{"compound": "tetragonal Ca2MgCu3Sn4", "space_group": "No. 115", "method": "r²SCAN", "main component Vzz of the EFG tensor at Ca [×10²¹ V/m²]": 1.41, "ηQ(Ca)": 0.15, "unsigned quadrupole coupling constant (QCC) of Ca [MHz]": 1.39, "Ca NQR frequency ν_NQR (highest line) [MHz]": 0.297, "main component Vzz of the EFG tensor at Mg [×10²¹ V/m²]": -0.55, "ηQ(Mg)": 0.00}
{"compound": "rhombohedral BaFe2Nb2(PO4)6", "space_group": "No. 146", "method": "r2SCAN+U", "me*[001] [m0]": 22}